Computed values

We ran r2SCAN+SOC on Hf substituting for Zr (8-fold site) in Zr5Pb3Te (P63/mcm) (1 in 20) (remark: doubtful: it includes the strain energy of another functional's geometry) and found that its energy of substitution is 0.47 eV.
When the point defect Ag_Pd (site 2 of 3) in Mg2Pd3Sn2 (R3m) (on 1 of 12 sublattice sites) is calculated with SCAN (remark: doubtful: it includes the strain energy of another functional's geometry), the energy of substitution is 1.42 eV.
When the point defect In_Ge (next to 4 Ge) in ordered Ge0.75Si0.25 (Pmm2) (on 1 of 24 sublattice sites) is calculated with LDA (remark: doubtful: it includes the strain energy of another functional's geometry), the energy of substitution is 0.61 eV.
When the point defect Cl_O (site 5 of 8) in ordered HfSn0.5Ge0.5O4 (Pm) (on 1 of 16 sublattice sites) is calculated with LDA (remark: doubtful: it includes the strain energy of another functional's geometry), the energy of substitution is 4.26 eV.
When the point defect Pt_Ir (next to 8 Ir and 4 Ni) in Ir3Ni4 (I4/mmm) (on 1 of 15 sublattice sites) is calculated with OFR2 (remark: doubtful: it includes the strain energy of another functional's geometry), the energy of substitution is 0.07 eV.
When the point defect In_Al (next to 12 Al) in AuAl7 (Fm-3m) (on 1 of 56 sublattice sites) is calculated with HSE06, the energy of substitution is 0.95 eV.
We ran PBEsol on vanadium on the Nb site in Na2NbF6 (P4_2/mnm) (on 1 of 4 sublattice sites) (remark: doubtful) and found that its energy of substitution is -1.08 eV.
We ran HSE06 on the point defect Hg_Al in Rh2CuAl (P4/mmm) (on 1 of 8 sublattice sites) (remark: doubtful: it includes the strain energy of another functional's geometry) and found that its energy of substitution is 3.41 eV.